Simulation summary

TiCo2Ga/4H-SiC(000-1) was studied in DFT (r2SCAN), where its interfacial energy per unit area (γ_int) equals 2.33 J/m^2.

Within r²SCAN+rVV10 with HSE06 band edges, pyrochlore Bi2Ir2O7(110)/cubic RbAu(110) (remark: this method failed a lab check: a barrier's change between two metals on one substrate) is found to have an n-type Schottky barrier height of -0.29 eV and a p-type Schottky barrier height of 0.47 eV.